Calculated properties

1. Ba₃Zn₂P₄ in C2/m: r2SCAN+rVV10 density 4.82 g cm⁻³, energy relative to competing phases 8 meV per atom, cohesive energy 3.72 eV per atom
2. Zr₄InC₃ in P6₃/mmc: r²SCAN shear modulus μ 115 GPa, modulus of elasticity 279 GPa
3. Mo5Cr11 in Pm: DFT-LDA E_f 0.10 eV per atom
4. Ca3SnTe4 in P4/mmm: a thermal average over PBEsol's bands (fitted to HSE06's, with spin-orbit coupling) HSE06 conductivity effective mass of electrons 0.138 m₀, valence-band conductivity effective mass based on HSE06 bands 0.098 m₀
5. Nb₇Mo₂ in Immm: r2SCAN with the coupling to phonons γ (r2SCAN, with SOC correction if any) 56.40 mJ/(mol K²)
6. SrLaTe₂ in R-3m: GGA-PBEsol net magnetic moment μ 0.00 μ_B/atom
7. Ir2Au in P-3m1: r²SCAN density 21.12 g cm⁻³, energy relative to competing phases 231 meV per atom, cohesive energy 5.66 eV per atom, total density of states (TDOS) at EF 0.78 per eV per atom
8. Li₃CdTl₂ in P4/mmm: Ziman's formula (on r2SCAN's electron-phonon coupling, with PBEsol's spin-orbit correction) d ln ρe-ph/dT at T = 300 K (r2SCAN, SOC-corrected where applicable) 0.347 % per K